Computed values

PET-OMat-S (machine-learned potential) predicts that GaIn5Y6 (Cmmm) has a ΔHf of -0.5 eV/atom.

PET-MAD-S 1.6 (machine-learned potential) gives Ge replacing Si (3-fold site) in Ni2Hf2Si3 (P21/m) (1 out of 12) a substitutional energy of 0.5 eV.

WC gives In replacing Ti in TiZrBa2O6 (Fm-3m) (1 out of 4) (remark: doubtful) a total spin moment per cell of 0.281 Bohr magnetons and a largest atomic spin magnetic moment of 0.024 Bohr magnetons.

rev-vdW-DF2 gives PtTeCl2 (P-1) a B0 of 27 GPa.

DFT-HSE06 predicts that CuAg8(0001) (P-31m) (d_slab = 13.9 Å) (remark: doubtful: it includes the strain energy of another functional's geometry) has a surface energy γ of 0.8 J/m2.

DFT-HSE06 predicts that Ni3Fe2Mn(101) (P4/mmm) (d_slab = 9.5 Å) has a magnetization M of 2.0 Bohr magnetons per atom.

SevenNet-0 (machine-learned potential) gives neutral Fe on the Ir site in IrFe3Si4 (R3) (supercell size: 32 atoms, reference: pure elements) an E_form of 0.1 eV.

MS-PBEl gives Pd2In3 (P-3m1) an electronic density of states near the Fermi level (within about 0.4 eV) of 0.271 states/eV per atom.

DFT-r2SCAN predicts that Bi substituting for Sn (site 1 of 3) in Ca2IrPd3Sn4 (P-4m2) (1 in 16) has an electronic density of states near the Fermi level (within about 0.4 eV) of 0.448 states/eV per atom.

DFT (LDA) gives a sheet of TiTe5 (Cmcm) (2 layers) (remark: doubtful) a vacuum work function of 4.7 eV.

DFT-r2SCAN gives a neutral O vacancy in K4OBr2 (I4/mmm) (35-atom cell) an average nearest-neighbor outward relaxation at the defect site of 0.197 Å and a maximum displacement of a host atom from its unrelaxed position of 0.379 Å.

MVS gives ordered YAs0.25Sb0.75 (Cmmm) an electronic density of states near the Fermi level (within about 0.4 eV) of 0.090 states/eV per atom.